Crystal & Space group & System & Method & Remark & Change in the work of rigid separation from the pure host value, per vanadium atom [eV] & Maximum traction under rigid separation (estimated at the r2SCAN peak-traction opening) [GPa] & Estimated change in peak cohesive stress (σ_max − σ_max,pure)/σ_max,pure at the r2SCAN peak-traction opening [%] \\
\hline
Mo & Im-3m & cleavage through a sheet of V on Mo sites in the (100) plane, 2.52 V per nm² or 1 per 4 primitive cells of the plane, neutral cell, cut between atomic planes 1.58 Å apart & RPBE on rescaled r²SCAN geometries & not checked against measurements; may be of another magnetic state & -0.09 & 38.3 & 3.0 \\